Calculated properties

compound & symmetry & system & functional & remark & isotropic ²⁹Si hyperfine coupling a [MHz] & axial ²⁹Si hyperfine coupling b (A∥ = a + 2b) [MHz] \\
\hline
diamond cubic Si & Fd$\bar{3}$m & In–vacancy complex (In$_{Si}$–V$_{Si}$), charge 0, spin 1/2, about C2h symmetry, nucleus: Si with 4 Si at 2.35 to 2.36 Å, 3.91 Å from the atom with the most spin, mean of 4 alike & PBEsol on HSE06 geometries & sensitive to the k-mesh; the isotropic part lacks core polarization & -6.31 & -2.51 \\